polar orthorhombic HfO2 (Pca2_1), pair made of C on the O site and Ti on the Hf site, energetically preferred configuration in each charge state
functional: HSE06
remark: not checked against measurements
formation enthalpy change ΔH_f of the defect (q = -2, E_F = E_VBM) at -1.5% hydrostatic volumetric strain: 88 meV
formation enthalpy change ΔH_f of the defect (q = -2, E_F = E_VBM) at +1.5% hydrostatic volumetric strain: -97 meV
E_form(ε_biax = -2%) − E_form(ε_biax = 0), (001) plane, q = -2, E_F = E_V: 14 meV
E_form(ε_biax = +2%) − E_form(ε_biax = 0), (001) plane, q = -2, E_F = E_V: -164 meV
strain-induced shift in formation energy for charge state q = -2 with E_F at the valence band maximum, uniaxial stress along [100], ε = -1%: -16 meV
strain-induced shift in formation energy for charge state q = -2 with E_F at the valence band maximum, uniaxial stress along [100], ε = +1%: 2 meV

4H-SiC (P6_3mc), pair made of B on the C site and B on the C site, energetically preferred configuration in each charge state
functional: HSE06
remark: not checked against measurements
formation enthalpy change ΔH_f of the defect (q = -1, E_F = E_VBM) at -1.5% hydrostatic volumetric strain: 211 meV
formation enthalpy change ΔH_f of the defect (q = -1, E_F = E_VBM) at +1.5% hydrostatic volumetric strain: -210 meV
E_form(ε_biax = -2%) − E_form(ε_biax = 0), (001) plane, q = -1, E_F = E_V: 312 meV
E_form(ε_biax = +2%) − E_form(ε_biax = 0), (001) plane, q = -1, E_F = E_V: -507 meV
change in defect formation energy at -1% strain under uniaxial stress along [100] for charge state -1, most favorable orientation, Fermi level at the VBM: -72 meV
change in defect formation energy at +1% strain under uniaxial stress along [100] for charge state -1, most favorable orientation, Fermi level at the VBM: -158 meV